Simulation summary

We ran HSE06 on CrB-type YGe (-3.6% strain along the [100] axis, no transverse cell relaxation) and found that its density of electronic states g(E) within roughly 0.2 eV on either side of the Fermi level is 0.415 states/eV per atom, its Fermi-surface average of vF is 5.587 10⁵ m/s and its stress along the uniaxial loading direction (positive for tension) is -6.102 GPa. When hexagonal Al2B (P63/mmc) is calculated with r2SCAN (remark: doubtful), the density of electronic states g(E) within roughly 0.2 eV on either side of the Fermi level is 0.381 states/eV per atom. When SnGe4C (I-4m2) (at 3 GPa) is calculated with PBEsol+D3, the density of electronic states g(E) within roughly 0.2 eV on either side of the Fermi level is 0.239 states/eV per atom. When tetragonal TaRh4Al5 (P4/mmm) (lattice parameters set to TaNi4Al5 values) is calculated with HSE06, the density of electronic states g(E) within roughly 0.2 eV on either side of the Fermi level is 0.221 states/eV per atom. When monoclinic Na2HgTe2 (P21/m) (lattice parameters set to In2HgTe2 values) is calculated with r2SCAN, the density of electronic states g(E) within roughly 0.2 eV on either side of the Fermi level is 0.618 states/eV per atom. When rhombohedral In2N (R-3m) is calculated with AM05, the density of electronic states g(E) within roughly 0.2 eV on either side of the Fermi level is 0.269 states/eV per atom. When orthorhombic ZnLa2 (Cmcm) (lattice parameters set to MgLa2 values) is calculated with r2SCAN, the density of electronic states g(E) within roughly 0.2 eV on either side of the Fermi level is 1.133 states/eV per atom. We ran rVV10 on tetragonal ZnSc2Hf (P4/mmm) and found that its density of electronic states g(E) within roughly 0.2 eV on either side of the Fermi level is 1.092 states/eV per atom and its Fermi-surface average of vF is 2.135 10⁵ m/s. When tetragonal ZrInSi2 (P4/mmm) is calculated with LAK, the density of electronic states g(E) within roughly 0.2 eV on either side of the Fermi level is 0.546 states/eV per atom. We ran vdW-DF on tetragonal In4SnSb (P4mm) and found that its density of electronic states g(E) within roughly 0.2 eV on either side of the Fermi level is 0.569 states/eV per atom. When B2 LiPd (biaxially strained by +2% in the (111) plane) is calculated with r2SCAN, the density of electronic states g(E) within roughly 0.2 eV on either side of the Fermi level is 0.294 states/eV per atom, the Fermi-surface average of vF is 8.548 10⁵ m/s, the ΔE vs. the undeformed cell is 4.813 meV atom⁻¹ and the mean biaxial stress (tension positive) is 2.964 GPa. We ran rMS-RPBEl on orthorhombic TiTa2B4 (Immm) and found that its density of electronic states g(E) within roughly 0.2 eV on either side of the Fermi level is 0.177 states/eV per atom. When Al5N2P2As (R3m) (-3% uniaxial strain along [1-100]) is calculated with LDA, the density of electronic states g(E) within roughly 0.2 eV on either side of the Fermi level is 0.066 states/eV per atom. We ran HSE06 on orthorhombic LaPd4Cu (Cmmm) and found that its density of electronic states g(E) within roughly 0.2 eV on either side of the Fermi level is 0.197 states/eV per atom. When orthorhombic La3P2Te (Immm) is calculated with LDA (VWN), the density of electronic states g(E) within roughly 0.2 eV on either side of the Fermi level is 0.349 states/eV per atom. When HfAuCoZn (F-43m) is calculated with SCAN (remark: not the ground state), the density of electronic states g(E) within roughly 0.2 eV on either side of the Fermi level is 0.246 states/eV per atom, the Fermi-surface average of vF is 5.965 10⁵ m/s, the spin polarisation of the electronic states near the Fermi level is 49.92 % and the largest local spin magnetic moment μ_spin is 1.753 μ_B. We ran TASK on delta-AuSn and found that its density of electronic states g(E) within roughly 0.2 eV on either side of the Fermi level is 0.291 states/eV per atom and its Fermi-surface average of vF is 13.08 10⁵ m/s. When orthorhombic Sc3As2S (Immm) (external pressure of 15 GPa) is calculated with PBEsol, the density of electronic states g(E) within roughly 0.2 eV on either side of the Fermi level is 0.261 states/eV per atom. We ran PBEsol on tetragonal Cu2PtIn (I4/mmm) and found that its density of electronic states g(E) within roughly 0.2 eV on either side of the Fermi level is 0.344 states/eV per atom, its Fermi-surface average of vF is 9.987 10⁵ m/s, its G_Hill is 42.39 GPa, its modulus of elasticity (Hill average) is 117.0 GPa, its elastic constant C11 is 214.0 GPa and its elastic constant C12 is 142.8 GPa. We ran r2SCAN on tetragonal LaCuGa2Al4 (P4/mmm) (lattice parameters set to LaAuGa2Al4 values) and found that its density of electronic states g(E) within roughly 0.2 eV on either side of the Fermi level is 0.239 states/eV per atom. When trigonal Eu2O2Se (P-3m1) (uniaxial [11-20] strain of -3%) is calculated with PBEsol+SOC, the density of electronic states g(E) within roughly 0.2 eV on either side of the Fermi level is 1.786 states/eV per atom, the largest local spin magnetic moment μ_spin is 6.060 μ_B and the maximum absolute local orbital moment is 0.951 μ_B. When NbMo5Pt2 (P-4m2) is calculated with r2SCAN, the density of electronic states g(E) within roughly 0.2 eV on either side of the Fermi level is 1.092 states/eV per atom. When trigonal Fe2Co3Ge (P-3m1) is calculated with PBEsol, the density of electronic states g(E) within roughly 0.2 eV on either side of the Fermi level is 0.863 states/eV per atom, the spin polarisation of the electronic states near the Fermi level is -57.11 %, the G_Hill is 87.66 GPa, the modulus of elasticity (Hill average) is 230.5 GPa, the elastic constant C11 is 355.1 GPa and the elastic constant C12 is 135.3 GPa. We ran rev-vdW-DF2 on orthorhombic TiWSi4 (F222) and found that its density of electronic states g(E) within roughly 0.2 eV on either side of the Fermi level is 0.318 states/eV per atom. We ran LDA on monoclinic Mo2SeTe3 (Pm) (uniaxial [100] strain of -3%) and found that its density of electronic states g(E) within roughly 0.2 eV on either side of the Fermi level is 0.271 states/eV per atom, its ΔE vs. the undeformed cell is 6.593 meV atom⁻¹ and its stress along the uniaxial loading direction (positive for tension) is -3.207 GPa. When ZrSeTe (C2/m) (+1.6% uniaxial strain along [100], other dimensions held) is calculated with r2SCAN+SOC, the density of electronic states g(E) within roughly 0.2 eV on either side of the Fermi level is 0.109 states/eV per atom. When orthorhombic VRh2Cu (Ama2) (lattice parameters set to VRh2Pt values) is calculated with vdW-DF-cx, the density of electronic states g(E) within roughly 0.2 eV on either side of the Fermi level is 0.639 states/eV per atom. When trigonal InAl3N2As2 (P3m1) is calculated with r2SCAN-L, the density of electronic states g(E) within roughly 0.2 eV on either side of the Fermi level is 0.085 states/eV per atom. We ran MS2 on La3AlC (Pm-3m) and found that its density of electronic states g(E) within roughly 0.2 eV on either side of the Fermi level is 0.697 states/eV per atom. When Nb2TiSiC4 (P3m1) (+0.8% uniaxial strain along [11-20]) is calculated with r2SCAN+SOC, the density of electronic states g(E) within roughly 0.2 eV on either side of the Fermi level is 0.424 states/eV per atom, the ΔE vs. the undeformed cell is 0.499 meV atom⁻¹ and the stress along the uniaxial loading direction (positive for tension) is 1.367 GPa. When orthorhombic WCoCu (Imm2) is calculated with r2SCAN, the density of electronic states g(E) within roughly 0.2 eV on either side of the Fermi level is 0.591 states/eV per atom and the Fermi-surface average of vF is 4.068 10⁵ m/s. When tetragonal Y2HfC3 (I4/mmm) is calculated with PBEsol, the density of electronic states g(E) within roughly 0.2 eV on either side of the Fermi level is 0.619 states/eV per atom, the G_Hill is 90.83 GPa, the modulus of elasticity (Hill average) is 228.5 GPa, the elastic constant C11 is 283.1 GPa, the elastic constant C12 is 105.2 GPa and the elastic constant C13 is 84.33 GPa.